{"compound": "gas-phase ligand-exchange TS for RhCl3 + SiH2I2 → RhCl2I + SiH2ClI", "system": "triplet path", "method": "ωB97X-D3(BJ)", "interatomic distance R(Si-Cl) of the incipient bond [angstrom]": 2.31, "Mayer bond order of the forming Si-Cl bond": 0.69}
{"compound": "gas-phase insertion TS for SiH2Cl2 + GeH2 → GeH2ClSiH2Cl", "system": "singlet path", "method": "ωB97X-D3(BJ)", "d(Si–Cl) of the breaking bond [angstrom]": 2.20, "breaking-bond Si-Cl MBO": 0.81, "interatomic distance R(Si-Ge) of the incipient bond [angstrom]": 2.62, "Mayer bond order of the forming Si-Ge bond": 0.55, "interatomic distance R(Ge-Cl) of the incipient bond [angstrom]": 2.46, "Mayer bond order of the forming Ge-Cl bond": 0.46}
{"compound": "post-reactive complex for IrCl3 + SiH(CH3)3 → IrHCl2 + SiCl(CH3)3 (ligand exchange, gas phase)", "system": "triplet", "method": "ωB97X-D3(BJ)", "Si–Cl separation for the bond created by the reaction [angstrom]": 2.13, "Si-Cl MBO (bond formed on reaction)": 0.92}
{"compound": "gas-phase adduct of AlCl3 with Si2Cl6 preceding the silylation step that forms Al(SiCl3)Cl2 and SiCl4", "system": "singlet", "method": "ωB97X-D3(BJ)", "Si–Cl separation for the bond created by the reaction [angstrom]": 3.52, "Si-Cl MBO (bond formed on reaction)": 0.04}